Computed values

SevenNet-0+D3(BJ) (machine-learned potential) gives monoclinic LiAlS$_2$O$_8$ (C2/m, #12) a lowest optical phonon frequency at Γ (imaginary shown as negative) of 130.3 cm⁻¹.
DFT (r2SCAN) gives cubic rubidium hexafluorotantalate (Fm$\bar{3}$m, #225) (uniaxial strain ∥ [001]: +2%) a lowest optical phonon frequency at Γ (imaginary shown as negative) of 14.15 cm⁻¹, a direction-averaged optical dielectric constant of 1.643, a n$_{avg}$ (long-wavelength limit, mean over directions) of 1.282 and an extraordinary minus ordinary refractive index of -0.002.
rigid-ion Morse (force field) predicts that NiAs-type barium oxide (+2% (10$\bar{1}$0) biaxial strain, out-of-plane dimension fixed) has a lowest optical phonon frequency at Γ (imaginary shown as negative) of 77.65 cm⁻¹.
Stillinger-Weber (force field) gives Hg₂Zn₄TeSSe₄ (No. 5) (+1.2% shear strain between [100] and [010]) a lowest optical phonon frequency at Γ (imaginary shown as negative) of 62.79 cm⁻¹.
HISS gives hexagonal AuIrO$_2$ (P6$_3$/mmc, #194) (using the AuAlO$_2$ cell parameters) a lowest optical phonon frequency at Γ (imaginary shown as negative) of 18.95 cm⁻¹.
GFN1-xTB (tight binding) predicts that tetragonal Ti$_4$ZrN$_4$ (I4/m, #87) (-4.5% biaxial strain parallel to (001)) has a lowest optical phonon frequency at Γ (imaginary shown as negative) of 206.8 cm⁻¹.
SevenNet-l3i5 (machine-learned potential) gives LiFe2SiP (I4mm) a lowest optical phonon frequency at Γ (imaginary shown as negative) of 171.0 cm⁻¹.
DFT (r2SCAN) gives tetragonal Fr$_2$ZnF$_5$ (P4/mmm, #123) (uniaxial strain ∥ [110]: -1%) a lowest optical phonon frequency at Γ (imaginary shown as negative) of 43.73 cm⁻¹.
Stillinger-Weber (force field) predicts that tetragonal ordered Cd$_{0.2}$Zn$_{0.8}$Te$_{0.8}$S$_{0.2}$ (I$\bar{4}$, #82) has a lowest optical phonon frequency at Γ (imaginary shown as negative) of 83.84 cm⁻¹.
DFT (PBEsol) predicts that MgCr2O5 (Cmcm) has a lowest optical phonon frequency at Γ (imaginary shown as negative) of 90.38 cm⁻¹.
PET-OMat-S (machine-learned potential) predicts that cubic ZrCoAs (F$\bar{4}$3m, #216) (+2.4% (001) biaxial strain, out-of-plane dimension fixed) has a lowest optical phonon frequency at Γ (imaginary shown as negative) of 185.1 cm⁻¹.
hybrid DFT (HSE06) gives Mo3Rh2Co (P-6m2) (remark: doubtful: the run may have ended in a false, metastable or unconverged electronic or spin state) a lowest optical phonon frequency at Γ (imaginary shown as negative) of -438.0 cm⁻¹.
hybrid DFT (HSE06) predicts that SiGe3O8 (P-4) (+2.4% biaxial strain in the (001) plane, other dimensions held) has a lowest optical phonon frequency at Γ (imaginary shown as negative) of 37.57 cm⁻¹.
hybrid DFT (HSE06) predicts that cubic vanadium trialuminide (Pm$\bar{3}$m, #221) (under 12 GPa) has a lowest optical phonon frequency at Γ (imaginary shown as negative) of 280.3 cm⁻¹.
PET-OMat-S (machine-learned potential) gives trigonal PdAuIn$_2$ (P$\bar{3}$m1, #164) a lowest optical phonon frequency at Γ (imaginary shown as negative) of 77.68 cm⁻¹.
DFT (r2SCAN) predicts that orthorhombic Ni$_5$Al$_3$ (Cmmm, #65) has a lowest optical phonon frequency at Γ (imaginary shown as negative) of 125.5 cm⁻¹.